{"compound": "Pr₄As₃Se", "space_group": "Cmmm", "method": "DFT (r2SCAN)", "enthalpy of formation [eV/atom]": -1.91}
{"compound": "BiSc₂Se", "space_group": "R3̄m", "method": "DFT (r2SCAN)", "enthalpy of formation [eV/atom]": -1.29}
{"compound": "K3AuS2", "space_group": "R-3c", "method": "hybrid DFT (HSE06)", "enthalpy of formation [eV/atom]": -1.05}
{"compound": "β-lead(II) tellurite", "method": "r2SCANh", "enthalpy of formation [eV/atom]": -1.19}